Computed values

Formula & Symmetry & Case & Method & Remark & Result \\
\hline
4H-silicon carbide & - & Ir in an interstitial position (Ir$_{\mathrm{i}}$), 4H polytype, charge +2, spin 1/2, about Cs symmetry, nucleus: C with 4 Si at 1.87 to 1.98 Å and 1 Ir at 2.36 Å, 2.36 Å from the atom with the most spin & HSE06 hybrid DFT & this charge is never the stable one; sensitive to the k-mesh & isotropic ¹³C hyperfine coupling a 51.1 MHz; axial ¹³C hyperfine coupling b (A∥ = a + 2b) 10.5 MHz; net spin on the atom (in its Voronoi cell) 0.114 electrons; net s spin on the atom (in its PAW sphere) 0.008 electrons; net p spin on the atom (in its PAW sphere) 0.052 electrons \\
GaF3(01-12) at its sixfold site & - & reaction Ga* + 3 F* + 3 Hhfac(g) → Ga vacancy + Ga(hfac)3(g) + 3 HF(g) at a top Ga atom (originally bonded to 6 F), 2.01 nm² cell & ωB97M-V//r2SCAN+rVV10 & r2SCAN+rVV10 missed its lab check on which materials etch & overall reaction energy per atom removed 2.79 eV \\
monoclinic zirconia & P2$_1$/c, monoclinic & Ge–vacancy defect pair (Ge$_{\mathrm{Zr}}$–V$_{\mathrm{O}}$), charge -1, spin 1/2, on the O site with 3 Zr at a mean 2.09 Å, about C1 symmetry, nucleus: O with 3 Zr at 2.08 to 2.16 Å, 2.97 Å from the atom with the most spin & HSE06 hybrid DFT & - & isotropic ¹⁷O hyperfine coupling a -8.46 MHz; axial ¹⁷O hyperfine coupling b (A∥ = a + 2b) -1.23 MHz; quadrupole coupling eQVzz/h of ¹⁷O 1.99 MHz; field-gradient asymmetry η 0.31; net spin on the atom (in its Voronoi cell) 0.017 electrons; net s spin on the atom (in its PAW sphere) 0.001 electrons \\
wurtzite AlN & P63mc & vanadium (V, which isn't a vacancy) on Al's site, charge +1, spin 1/2, about Cs symmetry, nucleus: N with 1 V at 1.87 Å and 3 Al at 1.92 to 1.96 Å, 1.87 Å from the atom with the most spin & HSE06 hybrid DFT & sensitive to the k-mesh & principal ¹⁴N hyperfine value (smallest in size) -1.92 MHz; principal ¹⁴N hyperfine value (middle in size) -4.94 MHz; principal ¹⁴N hyperfine value (largest in size) -5.68 MHz; core-polarization part of the isotropic ¹⁴N hyperfine coupling 1.05 MHz \\
HfSiO4 & I41/amd & Si on Hf's site next to interstitial H, charge -1, atom: Si with 1 H at 1.40 Å and 3 O at 1.67 to 1.72 Å, part of the defect & r2SCAN ΔSCF & such values missed their lab check; the frozen core may make Si's shifts 10 to 20% too large & core-level Si 2p binding-energy shift (relative to the perfect crystal) -0.01 eV; initial-state part of the Si 2p shift (relative to the perfect crystal) -0.02 eV; final-state (screening) part of the Si 2p shift (relative to the perfect crystal) 0.01 eV \\
gallium zinc oxide (amorphous, 1 Ga per 2 Zn) & - & O atom (bonded to 4 Zn; 3.19 Å from the defect) at interstitial H (charge -1; as a hydroxyl; nearest metals Ga at 2.4 Å, Zn at 2.5 Å, Zn at 2.5 Å, Zn at 2.7 Å and Zn at 2.7 Å) & HSE06 on r2SCAN geometries & such values missed their lab check; a learned potential made the glass; metals trap two of the electrons, and in HSE06 such forms are almost never as stable as charge +1; includes a lasting rearrangement of the glass & quadrupole coupling C_Q of ¹⁷O 3.37 MHz \\
one F atom on free-standing monolayer h-BN with a Stone-Wales defect & - & the relaxed defect's two sides differ, and one is called the upper & HSE06-D3(BJ) on r2SCAN+rVV10 geometries & r2SCAN+rVV10 missed the one such barrier measured; bonds of the sheet break open; the atom heals the defect; partly strain, at r2SCAN+rVV10's lattice constant & barrier to pass through the sheet from where it lands (from above) 3.53 eV; barrier to pass through the sheet from where it lands (from below) 3.53 eV; energy relative to the free atom (at the transition state for passing through) 0.32 eV; energy relative to ½ F2 (at the transition state for passing through) 1.08 eV; energy relative to an adatom on the pristine sheet (at the transition state for passing through) 1.41 eV \\
indium zinc oxide (amorphous, 1 In per 2 Zn) & - & O atom (bonded to 2 In and 2 Zn; 3.16 Å from the defect) at interstitial H (charge -1; as H on metal; nearest metals Zn at 1.6 Å, In at 1.8 Å, Zn at 2.3 Å, Zn at 3.3 Å and In at 3.4 Å) & LAK on r2SCAN geometries & such values missed their lab check; a learned potential made the glass; usually not the lowest form at this charge & quadrupole coupling C_Q of ¹⁷O -1.07 MHz \\
thermal ALD of WSi$_2$ on Si-terminated tetragonal WSi$_2$(112) using W(C$_6$H$_6$)$_2$ and then Si$_3$H$_8$ & - & doses: 10 Pa for 2 s then 100 Pa for 10 s, with 5 s purges & a mean-field microkinetic model on RPBE//rev-vdW-DF2 (worse than guessing on published processes) & this model missed its lab check; the model has no sink for the precursor's carbon, so any that stays limits growth; saturation is unsure, as dense layers rebuild the surface; no growth of WSi2, with solid SiC favoured; that may be false, as this functional puts deposition too far uphill & net Si growth per cycle (400 °C) 0.0077 atoms/nm²; net W growth per cycle (400 °C) 0.00 atoms/nm² \\
silanol-terminated SiO$_2$(101) in the α-cristobalite structure, α$_{OH}$ = 4.9 OH/nm² (single silanols only) & - & reaction O-SnMe(NMe2)2* + O3 → O-Sn(NMe2)2(OOOMe)* (oxidant's insertion; following O-H* + SnMe(NMe2)3 → O-SnMe(NMe2)2* + HNMe2; the grafted Sn is bonded to one O of the surface), 1.63 nm² slab cell & RPBE//r2SCAN+rVV10 & not checked against measurements & reaction energy (from the separated reactants to the product) -1.36 eV \\
gas-phase DEA channel MoO$_2$Cl$_2$(OH$_2$) + e⁻ → MoO$_2$Cl$_2$⁻ + H$_2$O & - & - & CCSD(T)//ωB97X-D3(BJ) & not checked against measurements; some of this molecule's thresholds have a large triples correction & thermochemical threshold energy at 0 K -2.20 eV \\
clean (001)-oriented C54 TiSi$_2$ surface & - & S atom (bonded to 2 Si and 2 Ti of the surface) of adsorbed atomic S, adsorbate coverage of 0.64 per nm² & RPBE ΔSCF on r2SCAN+rVV10 geometries & not checked against measurements; the thin slab distorts; the surface is metastable, as it has a lower form & core-level S 2p3/2 binding-energy shift (relative to S bonded to 2 H in gaseous H2S, after adding the adsorbate-free surface's work function) -4.07 eV \\
Ni (nickel) & Fm$\bar{3}$m, cubic & Nb_Ni at the 1/2⟨110⟩ edge dislocation, b = 1/2⟨110⟩, line direction ⟨112⟩, slip plane (111), defect spacing of 8.7 Å along the line & RPBE & - & distance from Nb to its nearest atom (at the core) 2.48 Å; Löwdin charge of Nb (at the core) -0.09 e; Hirshfeld moment of Nb (at the core) 0.22 μB; distance of its best site from the core's centre 2.9 Å; excess Voronoi volume of its best site in the clean core 6.3 % \\
HfO$_2$ (hafnium oxide) & Pca2$_1$, orthorhombic & Si–vacancy defect pair (Si$_{\mathrm{Hf}}$–V$_{\mathrm{O}}$), charge +2, at a 3-fold site of O, C1 symmetry, local vibrational mode: the 2nd highest of 2, mainly a stretch of O-Si & RPBE at r2SCAN's lattice & its lab check passed, but had no case like this; the structure may be metastable in r2SCAN; may lie within the host's longitudinal optical band & harmonic wavenumber 798 cm-1 \\
amorphous AlOF & - & ligand transfer F* + AlCl2(CH3) → Cl* + AlFCl(CH3), which hands Cl to a top Al atom (originally bonded to 4 F and 2 O), 1.39 nm² cell & ωB97M-V//r2SCAN+rVV10 & r2SCAN+rVV10 missed its lab check on barriers; a lower path may exist; one site of one small amorphous model; the barrier may be largely the molecule's release from another site; the starting site has a lower form & activation barrier (from the adsorbed state) 1.33 eV; transition-state energy (relative to the separated reactants) -0.37 eV; reverse barrier (from the adsorbed products) 1.09 eV \\
bare aluminum (111) substrate & - & band of the symmetric C-H stretch of CH3 bonded to N (2 modes per cell) at the reacting site after the step SiMe3* → SiMe2* + Me* (earlier: SiMe3(NMe2) dissociates at its bond to NMe2), lateral cell size 1.1 nm² & r2SCAN+rVV10 & such values missed their lab check in r2SCAN+rVV10; the product may have lower forms & harmonic wavenumber (intensity-weighted mean) 2973 cm-1; anharmonic wavenumber (Morse estimate) 2839 cm-1; harmonic wavenumber with D in place of H 2132 cm-1 \\
rutile tin dioxide & - & Zn substitutional on Sn (Zn$_{\mathrm{Sn}}$), charge +1, spin 3/2, about Cs symmetry, nucleus: Sn with 6 O at 2.06 to 2.09 Å, 4.24 Å from the atom with the most spin, mean of 2 alike & HSE06 hybrid DFT & a lower, rearranged state exists; the isotropic part lacks core polarization & principal ¹¹⁹Sn hyperfine value (smallest in size) 6.95 MHz; principal ¹¹⁹Sn hyperfine value (middle in size) 8.15 MHz; principal ¹¹⁹Sn hyperfine value (largest in size) 8.18 MHz \\
Mo on the Si site at the coincidence interface between tetragonal WSi$_2$(110) and Ti-terminated TiN(111) & - & area per solute 0.71 nm², supercell with 4:9 surface cells, rotation angle 0.2°, in-plane strains in TiN of 1.2% and 0.4% & r2SCAN meta-GGA & not checked against measurements; an idealized interface, with no sites tried inside the TiN; the conductor would break within itself first & free-surface segregation energy from a substitutional site in bulk WSi2 (negative if bound) (solute on the TiN fracture surface) -0.43 eV \\
ordered In$_{0.5}$Al$_{0.5}$P & P$\bar{4}$m2, tetragonal & W substitutional on Al (W$_{\mathrm{Al}}$) & HSE06 hybrid DFT & spin-orbit coupling matters here, and is left out; less sure for a partly filled d or f shell & transition level above valence band (+1/0) 1.28 eV; transition level below conduction band (+1/0) 0.99 eV; transition level above valence band (0/-1) 1.84 eV; transition level below conduction band (0/-1) 0.43 eV \\
clean (110)-oriented GaAs surface & - & reaction SiH4(g) → SiH3* + H* (dissociative adsorption; SiH3 goes to the As atom and H to the Ga atom) at two top atoms that face each other across a trough (bare Ga and bare As), 1.35 nm² slab cell & r2SCAN+rVV10 & - & zero-point correction to the activation barrier (from the adsorbed state) -0.01 eV; zero-point correction to the transition-state energy (relative to the separated reactants) 0.03 eV; zero-point correction to the adsorption energy before reaction 0.04 eV; zero-point correction to the reaction energy (from the separated reactants to the product) 0.03 eV \\
Ni(iPr-dad)2 adsorbed on Al-terminated Ni2Al3(10-11) & - & iPr-dad: 1,4-diisopropyl-1,4-diazabutadiene & rev-vdW-DF2 & - & shortest bond from adsorbate Ni to surface Al 2.53 Å; shortest bond from adsorbate N to surface Al 1.99 Å; shortest bond from adsorbate C to surface Al 2.35 Å; longest C-C bond length within the adsorbate 1.54 Å; longest C-N bond length within the adsorbate 1.52 Å; longest Ni-N bond length within the adsorbate 2.17 Å \\
a bilayer of PtSSe (S-Pt-Se from the bottom) on PtS2 in AbC BcA stacking & - & sites lettered from the bottom, anions in capitals, strained to a common lattice & optB86b-vdW & not checked against measurements & electrostatic potential step (vacuum above minus below) 702.2 mV; interlayer shear mode of rigid layers 13.0 cm-1; interlayer breathing mode of rigid layers 29.6 cm-1 \\
clean (0001) surface of β-Si$_3$N$_4$ & - & N atom (bonded to 2 C and Ti, and to Si of the surface; one of 3 alike) of intact adsorbed Ti(NMe2)4, adsorbate coverage of 0.67 per nm² & PBEsol ΔSCF on r2SCAN+rVV10 geometries & its lab check passed, but had no case like this; the surface is metastable, as it has a lower form; at best metastable, as a reacted form is lower & core-level N 1s binding energy (from the vacuum level of the adsorbate-free surface, calibrated to one measured line) 405.40 eV; core-level N 1s binding-energy shift (relative to the substrate's own line) 2.59 eV \\
adsorbed RhCl(CO)$_2$ on Rh(111) with preadsorbed C$_2$H$_5$ at 5.0 per nm² & - & simulation cell of 1.01 nm² in the surface plane & rev-vdW-DF2 & the layer rearranges into a higher form than its reference, and a lower one may exist & net Bader charge on the adsorbate -0.55 e; work function change on adsorption 0.45 eV; highest harmonic wavenumber of the adsorbate 1968 cm-1 \\
ordered Ga$_{0.5}$Al$_{0.5}$Sb & P$\bar{4}$m2, tetragonal & Sn substitutional on Sb (Sn$_{\mathrm{Sb}}$), alloy with an ordered atomic arrangement & HSE06 hybrid DFT & not checked against measurements & highest stable charge 0.00 e; lowest stable charge -1 e \\
(100) germanium with a 2×1 dimer reconstruction and every dimer atom singly H-terminated & - & etch step (*Ge)2(*GeH)GeH + HBr(g) → (*Ge)(*GeH)GeHBr + *GeH (HBr breaking the Ge-Ge back bond), periodic slab with a lateral area of 1.28 nm² & HSE06-D3(BJ)//r2SCAN+rVV10 & not checked against measurements & adsorption energy before reaction (negative if bound) -0.29 eV; reaction energy (from the separated reactants to the product) -0.04 eV \\
HCO adsorbed on Mo(321) precovered with 3.0 (CH3)3CN per nm² & - & 1.67 nm² cell & rev-vdW-DF2 & the layer has a lower arrangement that the search missed; the search may have missed a lower arrangement of the layer & net Bader charge on the adsorbate -1.24 e; work function change on adsorption 0.02 eV; highest harmonic wavenumber of the adsorbate 2360 cm-1 \\
beta-Ga2O3 & C2/m & Be on Ga's site next to In on Ga's site, charge 0, spin 1/2, on the Ga site with 4 O at a mean 1.84 Å and the Ga site with 6 O at a mean 2.00 Å, about C1 symmetry, nucleus: Ga with 6 O at 1.91 to 2.10 Å, 2.1 Å from the atom with the most spin & HSE06 hybrid DFT & the isotropic part lacks core polarization & isotropic ⁶⁹Ga hyperfine coupling a -43.6 MHz; axial ⁶⁹Ga hyperfine coupling b (A∥ = a + 2b) -0.53 MHz \\
HfB2 & P6/mmm & Si on Hf's site, rich limits set by the pure elements or spontaneous vacancies, ignoring other compounds & RPBE on r2SCAN geometries & not checked against measurements; may not be converged with the cell's size & solution energy (Hf-rich, Si from bulk Si) 5.91 eV; solution energy (B-rich, Si from bulk Si) 2.98 eV \\
decomposition of adsorbed COOH to adsorbed CO and adsorbed OH on Al/Ru-terminated RuAl(110) & - & - & optB88-vdW//rev-vdW-DF2 & not checked against measurements & reaction energy (each species adsorbed separately) -1.35 eV \\
diamond cubic silicon & - & Te–F defect pair (Te$_{\mathrm{Si}}$–F$_{\mathrm{i}}$), charge 0, spin 1/2, about C3v symmetry, nucleus: Si with 1 F at 1.72 Å, 3 Si at 2.36 Å and 1 Te at 2.90 Å, 4.5 Å from the atom with the most spin & HSE06 hybrid DFT & the cell is far too small for this state; sensitive to the k-mesh & net spin on the atom (in its Voronoi cell) 0.005 electrons; net s spin on the atom (in its PAW sphere) 0.003 electrons \\
NbAs (niobium arsenide) & I4$_1$md, tetragonal & suspended (112)-oriented film, 0.68 nm in thickness,, 6 atomic planes, asymmetric terminations, Nb-terminated upper surface with an ordered array of 3.2 O adatoms per nm², 300 K, current parallel to [11$\bar{1}$] & r2SCAN meta-GGA & not checked against measurements; magnetic here, unlike the bulk, perhaps spuriously; functionals differ widely on its moments; very sensitive to the Fermi level & ballistic conductance per width 0.327 G₀/nm; ballistic conductance per cross-sectional area 0.0373 ×10¹⁵ S/m²; ratio to the bulk's ballistic conductance per area 1.26; ratio to the bulk's conductivity (at the same constant relaxation time) 0.783; share of the ballistic conductance in the majority spin channel 79 % \\